First-principles data

Crystal & Symmetry & Method & Remark & Calculated absorption onset relative to the band gap [eV] & Energy at which direct absorption first reaches 10 per micrometre [eV] & Optical absorption coefficient for vertical transitions at a wavelength of 589 nm [per μm] & Ideal solar cell efficiency η (thickness L = 0.5 μm, direct absorption) [%] \\
\hline
Ga4SnSb2Te & I-42m & r²SCAN+rVV10 shifted to the HSE06 gap & - & 0.09 & 1.84 & 41 & 23.5 \\
Cu2CdSiSe4 & Pmn21 & r²SCAN shifted to the HSE06 gap & - & 0.13 & 3.03 & 3.9 & 26.9 \\
Li3NdPm2Te6 & C2/m & r²SCAN+rVV10 shifted to the HSE06 gap & 4f levels left out & 1.23 & 2.62 & 0.00 & 5.0 \\
Cu2NpCl6 & P21/c & r²SCAN+rVV10 shifted to the HSE06 gap & - & 0.00 & 2.40 & 0.00 & 17.1 \\
SiHTe & C2/m & r²SCAN+rVV10 shifted to the HSE06 gap & - & 0.26 & 3.40 & 0.00 & 7.3 \\
LiCaGdSe3 & C2/m & r²SCAN shifted to the HSE06 gap & - & 0.52 & 3.08 & 0.00 & 9.7 \\
Ca2InRuO6 & C2/m & r²SCAN shifted to the HSE06 gap & - & 0.17 & 2.98 & 0.00 & 9.4 \\
aluminium monosulfide & C2/m & r²SCAN+rVV10 shifted to the HSE06 gap & - & 0.34 & 3.27 & 0.00 & 11.6 \\